Calculated properties

Calculations on CaGe (P21/c, monoclinic) with r2SCAN meta-GGA yield a theoretical bandgap of 0.46 eV.
With G0W0 with spin-orbit coupling, we obtain for BaCd4Al12Se9S12 (Cmm2, orthorhombic) a theoretical bandgap of 3.15 eV.
With HSE06 hybrid DFT, we obtain for Bi16HgZr15O56 (P1, triclinic) a theoretical bandgap of 1.44 eV.
With HSE06 hybrid DFT, we obtain for LaNb7O19 (P321) a theoretical bandgap of 3.60 eV.
With HSE06 hybrid DFT, we obtain for Mg3Te2I2 (P-3m1, trigonal) a theoretical bandgap of 2.47 eV.
With r2SCAN meta-GGA, we obtain for Be2GeSiN4 (Pc, monoclinic) a theoretical bandgap of 5.15 eV.
Calculations on HgZnIn4Se8 (F-43m) with HSE06 hybrid DFT yield a theoretical bandgap of 0.74 eV.
With r2SCAN meta-GGA, we obtain for MgZn10Al18HfO40 (C2/m) a theoretical bandgap of 2.24 eV.
With HSE06 hybrid DFT, we obtain for LiBiTiO4 (P2/c, monoclinic) a theoretical bandgap of 3.57 eV.
Calculations on Bi2SnBr2 (R-3m, rhombohedral) with HSE06+D3 yield a theoretical bandgap of 0.00 eV.
With r2SCAN+rVV10, we obtain for TlYZnS3 (Cmcm, orthorhombic) a theoretical bandgap of 2.68 eV.
With HSE06 hybrid DFT, we obtain for SrTe2O7 (P31) a theoretical bandgap of 1.83 eV.
Calculations on NaNb6Ge6Sb6 (P4/nmm, tetragonal) with r2SCAN+rVV10 yield a theoretical bandgap of 0.00 eV.
Calculations on CsNbB2O6 (Pmn21) with HSE06 hybrid DFT yield a theoretical bandgap of 4.82 eV.
Calculations on CsNbSBr4 (C2, monoclinic) with HSE06 hybrid DFT yield a theoretical bandgap of 2.65 eV.
With HSE06 hybrid DFT, we obtain for KMnS2 (C2/c) a theoretical bandgap of 1.52 eV.